Calculated properties

According to DFT-r2SCAN, the (0001) surface of NaZr6N3S6 (space group P-31m) has a surface energy σ of 0.24 J/m². At the r2SCAN+rVV10 level, CuAlTe2 (space group P-4m2) shows a mass density of 5.32 g cm⁻³, a formation energy with respect to competing phases of 7 meV atom⁻¹ and an energy of cohesion of 3.61 eV atom⁻¹. In experiments on CuAlTe2 (chalcopyrite, I-42d), the density is 5.47 g/cm³ (298 K). According to DFT-r2SCAN, a (110)-oriented AgCd11Zn4Te15F surface (space group Cm) has a surface energy σ of 0.26 J/m². According to DFT-r2SCAN, GeIr2O6 (space group P-421m) has a mass density of 10.00 g cm⁻³, a formation energy with respect to competing phases of 11 meV atom⁻¹, an energy of cohesion of 5.14 eV atom⁻¹ and a DOS(E_F) of 0.28 per eV per atom.